First-principles data

Within ωB97X-D3(BJ), the transition state of the gas-phase oxidative addition NbHCp2 + NH3 → NbH2(NH2)Cp2 (on the singlet surface) is found to have a breaking N–H bond length of 1.41 Å, a Mayer bond index of the breaking N···H bond of 0.23, an incipient Nb–N bond distance of 2.29 Å, a Mayer bond index for the forming Nb-N bond of 0.63, an incipient Nb–H bond distance of 1.74 Å and a Mayer bond index for the forming Nb-H bond of 0.60.